{"compound": "Y3Sc4N7", "space_group": "R-3m", "system": "R-3m order with 29% unlike pairs", "method": "PBE", "average volume per atom [Å³/atom]": 13}
{"compound": "LiSbTe₂", "space_group": "No. 166", "system": "biaxial ε_∥ = -3%, (0001) plane", "method": "vdW-DF-cx", "total energy per atom referenced to zero strain [meV/atom]": 12.01, "mean in-plane stress σ_∥ (positive = tensile) [GPa]": -2.393}
{"compound": "LaY₂ScO₆", "space_group": "No. 146", "system": "uniaxial strain ε = +2% along [11-20]", "method": "PBE", "c-axis lattice parameter [Å]": 14.71, "volumetric mass density [g cm⁻³]": 5.220, "avg. NN distance r_NN [Å]": 2.193, "d_min(O–first shell) [Å]": 2.109, "distance from oxygen to the furthest atom in its first coordination sphere [Å]": 2.651, "average Poisson strain [%]": -0.677}
{"compound": "ordered TiSi₀.₅Ge₀.₅", "space_group": "No. 187", "system": "biaxial ε_∥ = +1%, (11-20) plane", "method": "PBEsol", "average volume per atom [Å³/atom]": 17}
{"compound": "AgNi", "space_group": "P3m1", "method": "WC", "net magnetic moment μ [μB per atom]": 0.3}
{"compound": "NbFeC", "space_group": "No. 51", "method": "PBE", "maximum site-projected spin moment [μB]": 1.190}
{"compound": "ordered Sn₀.₁₂₅Si₀.₃₇₅Ge₀.₅", "space_group": "No. 8", "method": "rev-vdW-DF2", "remark": "doubtful: it includes the strain energy of another functional's geometry", "total energy minus that of the Cm configuration in which 33% of pairs are unlike [meV/atom]": 9.158}
{"compound": "WSeS (tungsten sulfoselenide)", "system": "nanosheet, uniaxial Δa/a_0 = +0.75%, with a the shortest lattice vector", "method": "HSE06@PBE", "calculated band gap [eV]": 2.1}
{"compound": "Co2PBr", "space_group": "P-6m2", "method": "r2SCAN", "remark": "doubtful", "average DOS within approximately ±0.2 eV of the Fermi level [states/eV per atom]": 0.344}
{"compound": "rocksalt indium nitride", "space_group": "No. 225", "system": "biaxial ε_∥ = +2.4%, (001) plane", "method": "GFN1-xTB (tight binding)", "lowest optical-branch frequency at the BZ center (negative for an imaginary mode) [cm^-1]": 204.8}
{"compound": "B6O", "space_group": "R-3m", "system": "-1.6% uniaxial strain along [1-100]", "method": "PBEsol", "lowest optical-branch frequency at the BZ center (negative for an imaginary mode) [cm^-1]": 370.7, "mean high-frequency relative permittivity": 5.830, "orientationally averaged refractive index in the long-wavelength limit": 2.414}
{"compound": "HfZr2NbO8", "space_group": "P-4m2", "method": "PBE", "remark": "doubtful", "average DOS within approximately ±0.4 eV of the Fermi level [states/eV per atom]": 0.255}
{"compound": "B₅NP₄", "space_group": "No. 8", "system": "uniaxial strain ε = -1% along [010]", "method": "GFN1-xTB (tight binding)", "calculated band gap [eV]": 1.9}
{"compound": "CaCo₂PAs", "space_group": "No. 107", "method": "LDA", "average DOS within approximately ±0.2 eV of the Fermi level [states/eV per atom]": 0.654, "spin polarisation of the electronic states near the Fermi level [%]": 16.46, "maximum site-projected spin moment [μB]": 0.502}
{"compound": "In4Se3S", "space_group": "R3m", "system": "-1.6% biaxial strain in the (0001) plane", "method": "PBE+D3(BJ)", "average volume per atom [Å³/atom]": 28}
{"compound": "Ga₃AsSb₂", "space_group": "No. 119", "system": "biaxial ε_∥ = -3%, (001) plane", "method": "PBEsol", "remark": "doubtful", "total energy per atom referenced to zero strain [meV/atom]": 15.13}
{"compound": "Ag₆SbBi", "space_group": "No. 187", "system": "constrained to the Na₆SbBi lattice", "method": "LDA", "remark": "doubtful", "average DOS within approximately ±0.2 eV of the Fermi level [states/eV per atom]": 0.310}
{"compound": "Hf2NiCu", "space_group": "Amm2", "system": "+0.5% biaxial strain in the (001) plane", "method": "PBEsol", "remark": "doubtful", "out-of-plane strain ε_⊥ for the (001) orientation [%]": -0.526}
{"compound": "CdS", "space_group": "P63/mmc", "system": "+3% biaxial strain in the (11-20) plane, other dimensions held", "method": "PBE", "total energy per atom referenced to zero strain [meV/atom]": 17.30, "mean in-plane stress σ_∥ (positive = tensile) [GPa]": 4.027}
{"compound": "In₇P₅As₂", "space_group": "No. 5", "system": "C2 ordering, 43% unlike pairs", "method": "r2SCAN", "volumetric mass density [g cm⁻³]": 4.964, "avg. NN distance r_NN [Å]": 2.569, "a-axis lattice constant [Å]": 13.33, "cell parameter along the b axis [Å]": 5.962, "c-axis lattice parameter [Å]": 9.429, "lattice parameter β (conventional cell) [degrees]": 98.14}
{"compound": "ordered Al₀.₇₅In₀.₂₅P", "space_group": "No. 215", "system": "biaxial ε_∥ = -0.5%, (001) plane", "method": "SevenNet-l3i5 (machine-learned potential)", "total energy per atom referenced to zero strain [meV/atom]": 0.357, "mean in-plane stress σ_∥ (positive = tensile) [GPa]": -0.523}
{"compound": "K₂Li₂OI₂", "space_group": "No. 139", "method": "PBEsol", "remark": "doubtful", "directionally averaged hole effective mass (harmonic mean) [mₑ]": 2.165}
{"compound": "Cu₃Cd", "space_group": "No. 47", "method": "PBEsol", "average volume per atom [Å³/atom]": 13}
{"compound": "C-type gadolinium oxide", "method": "PBE0", "calculated band gap [eV]": 5.7, "measured": "band gap = 5.4 eV (cubic)"}